With r²SCAN, we obtain for a (010) slab of ZnH2Se2O8 (P21/c) (terminated by O (out of 3 O), with Se, 2 O (out of 3 O), O and ZnH beneath, from the bulk band edges) an electron affinity of 6.21 eV.
With HSE, we obtain for a (001) slab of Cu4CdZnSn2S8 (P-42m) (terminated by a half layer of Cu, with 2 S and ZnSn beneath, from the bulk band edges) an electron affinity of 4.37 eV.
With r²SCAN, we obtain for the (100) surface of Ba2ZnTeO6 (Fm-3m) (ending in half a plane of Ba over O, from the bulk band edges) an electron affinity of 2.73 eV.
Calculations on a (210) slab of RbBa2(N3)5 (P2/c) (terminated by 3 N, with 2 N, 3 N and RbBa2N3 beneath, from the bulk band edges) with r²SCAN yield an electron affinity of 1.69 eV.
Calculations on a (210) slab of MgCd3O4 (P-43m) (terminated by a half layer of MgCd, with O beneath, from the bulk band edges) with r²SCAN yield an electron affinity of 4.76 eV.
Calculations on the (110) surface of Zn4SeS3 (P-43m) (ending in Zn2SeS over Zn2S2, from the bulk band edges) with r²SCAN yield an electron affinity of 3.86 eV.
With r²SCAN, we obtain for a (11-21) slab of LiEu4(CN2)3I3 (P63/mmc) (N-terminated, with I, Eu, N, LiC2 (out of LiC3), N, Eu, I, N and Eu2I beneath, from the bulk band edges) an electron affinity of 2.28 eV.
Calculations on a (01-11) slab of Sc2AlF9 (P-3m1) (terminated by a half layer of F, with F and Sc2AlF6 beneath, from the bulk band edges) with HSE yield an electron affinity of 3.20 eV.
With HSE, we obtain for a (001) slab of Ag2In2TeSe3 (C2) (Ag-terminated, with Te beneath, from the bulk band edges) an electron affinity of 4.71 eV.
Calculations on a (100) slab of Sr3Zr2O7 (I4/mmm) (Sr3Zr2O7-terminated, with Sr3Zr2O7 beneath, from the bulk band edges) with HSE yield an electron affinity of 0.46 eV.
Calculations on a (10-10) slab of Na3Ca3AlP4 (P63mc) (Ca-terminated, with 2 Na beneath, from the bulk band edges) with r²SCAN yield an electron affinity of 1.04 eV.
With r2SCAN+rVV10, we obtain for a (001) slab of Cd2Sn2SbP3 (C2) (terminated by a half layer of Sb, with Cd beneath, from the bulk band edges) an electron affinity of 4.17 eV.
With HSE, we obtain for the (0001) surface of SrIrTeO6 (P312) (ending in half a plane of IrTe over 3 O, from the bulk band edges) an electron affinity of 4.38 eV.
Calculations on a (110) slab of Hg2BeTe3 (Cmc21) (Te-terminated, with Hg beneath, from the bulk band edges) with HSE yield an electron affinity of 3.98 eV.
With r²SCAN, we obtain for a (101) slab of SmSF (P4/nmm) (S-terminated, with F beneath, from the bulk band edges) (remark: 4f levels left out) an electron affinity of 4.67 eV.
Calculations on a (001) slab of MgAlCrO4 spinel (Imma) (terminated by a half layer of Al2O4, with Mg beneath, from the bulk band edges) with r2SCAN+U yield an electron affinity of 3.76 eV.
Calculations on a (-221) slab of fibrous red phosphorus (P) (terminated by P (out of 6 P), with 3 P (out of 7 P), 4 P, 4 P (out of 7 P), 5 P (out of 6 P) and 8 P beneath, from the bulk band edges) with r2SCAN+rVV10 yield an electron affinity of 3.95 eV.
With HSE, we obtain for a (111) slab of rock-salt PbSe (terminated by a half layer of Pb, with Se beneath, from the bulk band edges) an electron affinity of 3.32 eV. Experimentally, PbSe (Fm-3m) has an electron affinity of 4.2 eV.
With r²SCAN, we obtain for a (10-1) slab of Mg2B2O5 (P-1) (O-terminated, with Mg beneath, from the bulk band edges) an electron affinity of 0.53 eV.
With HSE, we obtain for a (001) slab of Cd2SnGeP4 (I-4) (terminated by a half layer of P, with CdSn beneath, from the bulk band edges) an electron affinity of 4.20 eV.
With HSE, we obtain for a (111) slab of FeSi-type RuGe (terminated by 3 Ru, with 3 Ge beneath, from the bulk band edges) an electron affinity of 4.00 eV.
Calculations on the (112) surface of Cu3Nb2O8 (P-1) (ending in O over O, from the bulk band edges) with r²SCAN yield an electron affinity of 6.49 eV.
Calculations on a (001) slab of Bi4Ta2O11 (P-1) (terminated by a half layer of O, with O beneath, from the bulk band edges) with r²SCAN yield an electron affinity of 3.62 eV.
With HSE, we obtain for a (10-10) slab of Mg2SiO4 (P-3m1) (terminated by a half layer of Mg, with 2 O beneath, from the bulk band edges) an electron affinity of -2.31 eV.
With r2SCAN+U, we obtain for a (010) slab of Fe11O12 (P-1) (terminated by 0.5 Fe (out of Fe4O3), with Fe3O4, Fe4O3 and O beneath, from the bulk band edges) an electron affinity of 2.86 eV.
With r2SCAN+U, we obtain for a (010) slab of K2Fe(SO4)F3 (Pbcn) (terminated by 2 O, with S, 2 O, 2 K, F and 2 F beneath, from the bulk band edges) an electron affinity of 5.02 eV.
With r²SCAN, we obtain for a (001) slab of paraelectric SrBi2Ta2O9 (I4/mmm) (SrO-terminated, with 2 O beneath, from the bulk band edges) an electron affinity of 1.46 eV. When SrBi2Ta2O9 (Cmc21) is measured, the electron affinity is 3.4 eV (film, XPS).
With HSE, we obtain for a (010) slab of Ca2ScWO6 (P21/c) (O-terminated, with O and Ca beneath, from the bulk band edges) an electron affinity of 3.07 eV.
Calculations on a (10-1) slab of sarabauite CaSb10O10S6 (Sb-terminated, with S beneath, from the bulk band edges) with r²SCAN yield an electron affinity of 3.10 eV.
With r²SCAN, we obtain for a (110) slab of MgB7 (Imma) (terminated by a half layer of B, with Mg beneath, from the bulk band edges) an electron affinity of 2.77 eV.
Calculations on the (100) surface of K2Na3SiP3 (Pnma) (ending in K over Na, from the bulk band edges) with HSE yield an electron affinity of 1.27 eV.
With HSE, we obtain for the (100) surface of PbAl2O4 (Ama2) (ending in PbO over AlO, from the bulk band edges) an electron affinity of 1.80 eV.